DFT results

compound, symmetry, theory, result
C2H8AgAsF6N2, "Pnma, no. 62", r2SCAN+rVV10, number of 4p electrons per arsenic atom in filled states 0.9; occupied As 4p band centre relative to the VBM -8.33 eV; number of 2p electrons per nitrogen atom in filled states 4.0; occupied N 2p band centre relative to the VBM -5.75 eV; number of 1s electrons per hydrogen atom in filled states 0.6; occupied H 1s band centre relative to the VBM -6.15 eV
SrCrMnP2, I-4m2, DFT-r2SCAN, number of 3d electrons per chromium atom in filled states 5.1; EF-referenced center of mass of the occupied Cr 3d partial DOS -2.31 eV; number of 3d electrons per manganese atom in filled states 5.7; EF-referenced center of mass of the occupied Mn 3d partial DOS -3.16 eV; number of 3p electrons per phosphorus atom in filled states 4.3; EF-referenced center of mass of the occupied P 3p partial DOS -3.60 eV